Compound & Case & Method & Remark & Lower-bound log₁₀ uptake-rate ratio, TiSi$_{2}$(001)/HfO$_{2}$, at 150 °C & Upper limit of lg(R_TiSi$_{2}$(001)/R_HfO$_{2}$) at T = 150 °C \\
\hline
bare C54-TiSi$_{2}$(001) vs. a-HfO$_{2}$ (6.7 OH/nm²) & initial uptake of tetrakis(dimethylamido)hafnium after the inhibitor trimethoxy(propyl)silane (100 Pa; a full layer wherever it stays), gas-phase precursor at a pressure of 10 Pa & transition-state theory on r2SCAN+rVV10 (no better than guessing on published processes) & this method missed its lab check on sticking probabilities; first steps on ideal surfaces, not a film's selectivity; one patch of a glass that a learned potential made; the limits are for a further step that takes 1 s or no time; the slab has a lower form; this approach missed its lab check on selectivity; uptake on TiSi2(001) is rough & 1.2 & 13.0 \\